DFT results

[r2SCAN] rhombohedral Y₄Sr₂BaO₉ (R3, #146) (remark: doubtful): orientationally averaged effective hole mass (harmonic average) = 1.677 mₑ
[HSE06] tetragonal CuAuSb₂Se₄ (I4̄, #82) (remark: doubtful): orientationally averaged effective hole mass (harmonic average) = 0.679 mₑ
[r2SCAN] BaSrZnAs2 (Cmc21): orientationally averaged effective hole mass (harmonic average) = 0.295 mₑ
[PBEsol] tetragonal Au₂BeSiS₄ (I4̄, #82): orientationally averaged effective hole mass (harmonic average) = 0.607 mₑ, maximum phonon frequency at Γ (simulation cell) = 517.3 cm^-1
[r2SCAN+SOC] monoclinic HfK₂F₄Cl₂ (C2/m, #12) (remark: doubtful): orientationally averaged effective hole mass (harmonic average) = 7.255 mₑ
[LDA] monoclinic MoYN₃ (P2₁/m, #11) (remark: doubtful): orientationally averaged effective hole mass (harmonic average) = 0.713 mₑ
[PBEsol] rhombohedral BiAlMg₂O₆ (R3, #146) (remark: doubtful): orientationally averaged effective hole mass (harmonic average) = 2.193 mₑ
[LAK] K2Mg2AsP (P4mm), 1 + 1 superlattice (remark: doubtful): orientationally averaged effective hole mass (harmonic average) = 0.771 mₑ
[PBEsol] tetragonal GeSi₉ (I4̄, #82): orientationally averaged effective hole mass (harmonic average) = 0.208 mₑ, isotropic shear modulus μ (Hill approximation) = 60.84 GPa, Young's modulus E in the Hill approximation = 149.4 GPa, elastic stiffness c11 = 162.7 GPa, elastic stiffness c12 = 50.82 GPa
[LAK] orthorhombic Mg₃HgTe₂Se₂ (Cmm2, #35) (remark: doubtful): orientationally averaged effective hole mass (harmonic average) = 0.351 mₑ
[mBJ] orthorhombic In₃PAs₂ (Imm2, #44): orientationally averaged effective hole mass (harmonic average) = 0.167 mₑ
[TM] tetragonal AgAcOTe (P4/nmm, #129): orientationally averaged effective hole mass (harmonic average) = 0.354 mₑ
[HSE06] monoclinic SnNa₂Cl₅F (Cm, #8) (remark: doubtful): orientationally averaged effective hole mass (harmonic average) = 3.692 mₑ
[r2SCAN] monoclinic AuCaO₂ (C2/m, #12): orientationally averaged effective hole mass (harmonic average) = 0.633 mₑ, isotropic shear modulus μ (Hill approximation) = 40.45 GPa, Young's modulus E in the Hill approximation = 107.5 GPa, Poisson's ratio (Voigt–Reuss–Hill average) = 0.329, longitudinal acoustic velocity (polycrystalline average) = 4.472 km/s, S-wave velocity of the polycrystalline material = 2.256 km/s
[r2SCAN+rVV10] Ba2LiAgP2 (C2/m): orientationally averaged effective hole mass (harmonic average) = 0.257 mₑ, E_mix (ref. BaAgP and BaLiP, both P63/mmc) = 0.339 meV per atom
[PBEsol] tetragonal ZnSr₃O₄ (I4̄2m, #121): orientationally averaged effective hole mass (harmonic average) = 4.065 mₑ
[PBEsol] rhombohedral RbICl₂ (rubidium dichloroiodide) (R3̄m, #166): orientationally averaged effective hole mass (harmonic average) = 1.253 mₑ, isotropic shear modulus μ (Hill approximation) = 4.88 GPa, Young's modulus E in the Hill approximation = 12.84 GPa, elastic stiffness c11 = 18.95 GPa, elastic stiffness c12 = 10.54 GPa
[PBEsol] tetragonal CuNa₂PS₄ (I4̄, #82) (remark: doubtful): orientationally averaged effective hole mass (harmonic average) = 1.683 mₑ
[PBEsol] GeBiF5 (C2/c): orientationally averaged effective hole mass (harmonic average) = 0.726 mₑ, isotropic shear modulus μ (Hill approximation) = 9.39 GPa, Young's modulus E in the Hill approximation = 24.83 GPa, Poisson's ratio (Voigt–Reuss–Hill average) = 0.322, longitudinal acoustic velocity (polycrystalline average) = 2.788 km/s
[PBEsol] BeCd2ZnTe4 (R3m): orientationally averaged effective hole mass (harmonic average) = 0.220 mₑ, isotropic shear modulus μ (Hill approximation) = 18.78 GPa, Young's modulus E in the Hill approximation = 49.61 GPa, elastic stiffness c11 = 70.68 GPa, elastic stiffness c12 = 30.96 GPa
[r2SCAN] tetragonal Mg₅STe₄ (I4̄m2, #119): orientationally averaged effective hole mass (harmonic average) = 0.535 mₑ
[PBEsol+U] tetragonal WZn₃N₄ (I4̄2m, #121) (remark: doubtful): orientationally averaged effective hole mass (harmonic average) = 1.799 mₑ
[LDA] orthorhombic TlK₂NaBr₄ (Cmmm, #65): orientationally averaged effective hole mass (harmonic average) = 1.766 mₑ, E_mix (ref. NaTl₃Br₄ and NaK₃Br₄, both Cmmm) = -5.515 meV per atom
[OFR2] RbCsCaH4 (I4mm): orientationally averaged effective hole mass (harmonic average) = 1.196 mₑ
[LDA] orthorhombic PbCd₂Se₂S₂ (Fmm2, #42): orientationally averaged effective hole mass (harmonic average) = 0.303 mₑ
[r2SCAN] Rb2AuCl (Fm-3m): orientationally averaged effective hole mass (harmonic average) = 1.302 mₑ
[r2SCAN] orthorhombic Ca₄TeSeF₄ (Cmmm, #65): orientationally averaged effective hole mass (harmonic average) = 0.609 mₑ, maximum phonon frequency at Γ (simulation cell) = 374.4 cm^-1, E_mix (ref. Ca₂TeF₂ and Ca₂SeF₂, both I4/mmm) = 9.284 meV per atom
[r2SCAN] rhombohedral Al₄BP₅ (R3m, #160): orientationally averaged effective hole mass (harmonic average) = 0.352 mₑ
[PBEsol] monoclinic Mg₂SiTeSe₃ (Cm, #8) (remark: doubtful): orientationally averaged effective hole mass (harmonic average) = 0.853 mₑ
[r2SCAN] triclinic Cd₅STe₃Se (P1, #1): orientationally averaged effective hole mass (harmonic average) = 0.251 mₑ, maximum phonon frequency at Γ (simulation cell) = 254.9 cm^-1, E_mix (ref. Cd₅STe₄ and Cd₅SSe₄, both I4̄) = 4.493 meV per atom
[LDA] orthorhombic Hg₂Zn₂MgTe₅ (Imm2, #44): orientationally averaged effective hole mass (harmonic average) = 0.118 mₑ
[HSE06] monoclinic SbFeO₃ (Pm, #6) (remark: not the ground state): orientationally averaged effective hole mass (harmonic average) = 0.897 mₑ, largest local spin magnetic moment μ_spin = 3.973 μ_B